Simulation summary

r²SCAN predicts that RbNb3O8 (P21/m, No. 11) (temperature: 300) has a lattice thermal conductivity in its best direction at 300 K by the Boltzmann equation in r2SCAN of 1.80 W/(m K), a mean lattice thermal conductivity with one isotope of each element at 300 K by the Boltzmann equation in r2SCAN of 1.25 W/(m K), a share of the heat-carrying phonons' scattering that is by four-phonon collisions at 300 K by the Boltzmann equation in r2SCAN of 13.7 %, a free path beyond which half of the heat is carried at 300 K by the Boltzmann equation in r2SCAN of 4.6 nm, a lattice thermal conductivity along a at 300 K by the Boltzmann equation in r2SCAN of 0.58 W/(m K) and a lattice thermal conductivity along b at 300 K by the Boltzmann equation in r2SCAN of 1.35 W/(m K). r²SCAN gives MgCrRhS4 (Imma, No. 74) (temperature: 300) (remark: without scattering by spins) a lattice thermal conductivity in its best direction at 300 K by the Boltzmann equation in r2SCAN of 25.10 W/(m K), a mean lattice thermal conductivity with one isotope of each element at 300 K by the Boltzmann equation in r2SCAN of 22.88 W/(m K), a lattice thermal conductivity along a at 300 K by the Boltzmann equation in r2SCAN of 21.60 W/(m K), a lattice thermal conductivity along b at 300 K by the Boltzmann equation in r2SCAN of 25.10 W/(m K) and a lattice thermal conductivity along c at 300 K by the Boltzmann equation in r2SCAN of 21.05 W/(m K).